Calculated properties

formula & symmetry & system & theory & remark & d(Co–Al) of the most stretched bond at tensile strain ε = 0% [Å] & d(Co–Al) of the most stretched bond at tensile strain ε = 1.2% [Å] & d(Co–Al) of the most stretched bond at tensile strain ε = 3% [Å] & d(Co–Al) of the most stretched bond at tensile strain ε = 6% [Å] & d(Co–Al) of the most stretched bond at tensile strain ε = 9% [Å] & d(Co–Al) of the most stretched bond at tensile strain ε = 12% [Å] \\
\hline
CoAl & Pm-3m, no. 221 & uniaxial strain ⊥ (111), zero transverse strain & r2SCAN meta-GGA & run without spin, though a magnetic state lies lower at the highest stress & 2.442 & 2.471 & 2.515 & 2.589 & 2.662 & 2.735 \\